{"formula": "LaGa3B4O12", "sg": "R32", "xc": "SevenNet-l3i5 (machine-learned potential)", "average volume per atom [A^3/atom]": 10.2}
{"formula": "trigonal Fe2PdNi", "sg": "P3m1", "xc": "EAM (force field)", "average volume per atom [A^3/atom]": 12.5}
{"formula": "cubic Sr2MnFeO6", "sg": "Fm-3m", "case": "at 2.5 GPa", "xc": "PBE", "average volume per atom [A^3/atom]": 11.3}
{"formula": "monoclinic Ta2SbVO10", "sg": "Pm", "case": "at 10 GPa", "xc": "SevenNet-0+D3(BJ) (machine-learned potential)", "average volume per atom [A^3/atom]": 11.4}